DFT results

| Crystal | Space group | Case | Method | Remark | 300 K lattice-scattering resistivity in the basal plane [micro-ohm cm] | e-ph resistivity at room temperature (I ∥ c) [micro-ohm cm] | EPC constant λ | Electron mean free path (EMFP) at room temperature [nm] |
|---|---|---|---|---|---|---|---|---|
| BaCu2AsP | I4mm | on the lattice of BaRh2AsP | PBEsol | - | 23.09 | 46.35 | 0.465 | 5.625 |
| Hf2MgZr | P4mm | - | r2SCAN | - | 43.05 | 75.08 | 0.646 | 3.434 |
| MoTa4W | P4/mmm | - | r2SCAN | - | 10.82 | 21.87 | 0.736 | 6.467 |
| BaPt2Ga2 | I4/mmm | on the lattice of BaAu2Ga2 | PBEsol | - | 24.73 | 72.70 | 0.699 | 4.129 |
| InNi6V | P4/mmm | - | r2SCAN | doubtful | 16.40 | 15.85 | 0.051 | 32.61 |
| Lu4C2SSe | P-6m2 | on the lattice of Sc4C2SSe | PBEsol | - | 21.51 | 68.88 | 0.158 | 17.01 |
| ScRuRh2B | P4/mmm | - | r2SCAN | - | 21.00 | 13.44 | 0.277 | 9.672 |
| AlBaInPd | R3m | - | r2SCAN | - | 43.71 | 172.5 | 1.007 | 3.394 |
| Ti3Cu3SiGe2 | P-62m | on the lattice of Sc3Cu3SiGe2 | PBEsol | doubtful | 450.5 | 96.76 | 0.726 | 1.160 |
| CuGeSc | P-62m | - | PBEsol | doubtful | 49.53 | 18.86 | 0.109 | 15.43 |
| PdNiSn4 | P4/mmm | on the lattice of PdAuSn4 | r2SCAN | - | 18.19 | 22.94 | 0.573 | 6.702 |
| SrLa2Cu | P4mm | on the lattice of SrLa2Ag | PBEsol | - | 84.09 | 108.5 | 0.911 | 2.539 |